Computed values

[r2SCAN with HSE06's shift] amorphous Sn34Al32In20Ga14 oxide (remark: a learned potential made the glass): refractive index at 633 nm = 1.940
[r2SCAN with HSE06's shift] amorphous gallium indium hafnium oxide (Ga0.4In0.31Hf0.29O1.645) (remark: a learned potential made the glass): refractive index at 633 nm = 1.998
[r2SCAN with HSE06's shift] amorphous Zn49Zr28Ga16Sn7 oxide (remark: a learned potential made the glass): refractive index at 633 nm = 2.062
[r2SCAN with HSE06's shift] amorphous indium tin aluminum oxide (In0.38Sn0.36Al0.26O1.68) (remark: a learned potential made the glass): refractive index at 633 nm = 1.990
[r2SCAN with HSE06's shift] a-In-Ga-Al-O (cation ratio In:Ga:Al = 72:20:8) (remark: a learned potential made the glass): refractive index at 633 nm = 2.045
[r2SCAN with HSE06's shift] amorphous indium zinc aluminum oxide (In0.79Zn0.11Al0.1O1.445) (remark: a learned potential made the glass): refractive index at 633 nm = 2.108
[r2SCAN with HSE06's shift] a-SiC1.474N0.158 (density 2.334 g/cm³) (remark: a learned potential made the glass; this method failed a lab check: refractive index): refractive index at 633 nm = 2.787
[r2SCAN with HSE06's shift] amorphous indium silicon germanium oxide (In0.72Si0.22Ge0.06O1.64) (remark: a learned potential made the glass): refractive index at 633 nm = 1.939
[r2SCAN with HSE06's shift] amorphous Si52N48 at 2.558 g/cm³ (remark: a learned potential made the glass; this method failed a lab check: refractive index): refractive index at 633 nm = 2.496
[r2SCAN with HSE06's shift] amorphous Zn54In17Ga16Sn13 oxide (remark: a learned potential made the glass): refractive index at 633 nm = 2.048
[r2SCAN with HSE06's shift] amorphous indium magnesium zinc oxide (In0.61Mg0.2Zn0.19O1.305) (remark: a learned potential made the glass): refractive index at 633 nm = 2.054
[r2SCAN with HSE06's shift] amorphous indium zinc tin hafnium oxide (In0.57Zn0.26Sn0.11Hf0.06O1.455) (remark: a learned potential made the glass): refractive index at 633 nm = 2.101
[r2SCAN with HSE06's shift] amorphous Zn67Ge25In8 oxide (remark: a learned potential made the glass): refractive index at 633 nm = 1.926
[r2SCAN with HSE06's shift] amorphous gallium zinc oxide (Ga0.73Zn0.27O1.365) (remark: a learned potential made the glass): refractive index at 633 nm = 1.893
[r2SCAN with HSE06's shift] a-Si-N-O (39 at.% N and 8 at.% O, balance Si, density 2.788 g/cm³) (remark: a learned potential made the glass; this method failed a lab check: refractive index): refractive index at 633 nm = 2.735
[r2SCAN with HSE06's shift] amorphous Sn68In32 oxide (remark: a learned potential made the glass): refractive index at 633 nm = 2.096
[r2SCAN with HSE06's shift] amorphous tin zinc silicon gallium oxide (Sn0.44Zn0.36Si0.13Ga0.07O1.605) (remark: a learned potential made the glass): refractive index at 633 nm = 1.953
[r2SCAN with HSE06's shift] amorphous Sn46Mg28Zn14In12 oxide (remark: a learned potential made the glass): refractive index at 633 nm = 1.983
[r2SCAN with HSE06's shift] amorphous H50Si50 at 1.691 g/cm³ (remark: a learned potential made the glass; this method failed a lab check: refractive index): refractive index at 633 nm = 2.762
[r2SCAN with HSE06's shift] amorphous zinc gallium oxide (Zn0.66Ga0.34O1.17) (remark: a learned potential made the glass): refractive index at 633 nm = 1.970
[r2SCAN with HSE06's shift] amorphous zinc gallium germanium oxide (Zn0.65Ga0.2Ge0.15O1.25) (remark: a learned potential made the glass): refractive index at 633 nm = 1.939
[r2SCAN with HSE06's shift] amorphous indium zinc hafnium tin oxide (In0.46Zn0.3Hf0.18Sn0.06O1.47) (remark: a learned potential made the glass): refractive index at 633 nm = 2.066
[r2SCAN with HSE06's shift] amorphous tin zinc aluminum gallium oxide (Sn0.35Zn0.27Al0.25Ga0.13O1.54) (remark: a learned potential made the glass): refractive index at 633 nm = 1.947
[r2SCAN with HSE06's shift] amorphous zinc tin zirconium oxide (Zn0.53Sn0.39Zr0.08O1.47) (remark: a learned potential made the glass): refractive index at 633 nm = 2.057
[r2SCAN with HSE06's shift] amorphous zinc hafnium indium gallium oxide (Zn0.29Hf0.27In0.24Ga0.2O1.49) (remark: a learned potential made the glass): refractive index at 633 nm = 2.000
[r2SCAN with HSE06's shift] amorphous zinc gallium silicon oxide (Zn0.47Ga0.4Si0.13O1.33) (remark: a learned potential made the glass): refractive index at 633 nm = 1.854
[r2SCAN with HSE06's shift] amorphous In69Zr16Ga15 oxide (remark: a learned potential made the glass): refractive index at 633 nm = 2.089
[r2SCAN with HSE06's shift] amorphous Ga46Zn34Sn20 oxide (remark: a learned potential made the glass): refractive index at 633 nm = 1.953
[r2SCAN with HSE06's shift] amorphous indium hafnium aluminum oxide (In0.54Hf0.27Al0.19O1.635) (remark: a learned potential made the glass): refractive index at 633 nm = 2.020
[r2SCAN with HSE06's shift] amorphous tin indium aluminum oxide (Sn0.71In0.17Al0.12O1.855) (remark: a learned potential made the glass): refractive index at 633 nm = 2.052
[r2SCAN with HSE06's shift] amorphous tin magnesium gallium oxide (Sn0.75Mg0.17Ga0.08O1.79) (remark: a learned potential made the glass): refractive index at 633 nm = 2.010
[r2SCAN with HSE06's shift] non-crystalline silicon-carbon-nitrogen (46 at.% Si, 15 at.% C and 39 at.% N, 2.972 g/cc) (remark: a learned potential made the glass; this method failed a lab check: refractive index): refractive index at 633 nm = 2.395